DFT results

* platinum disulfide, 2D form: PET-MAD-S 1.6+D3(BJ) (machine-learned potential) (remark: without LO-TO splitting) top optical phonon 321 cm-1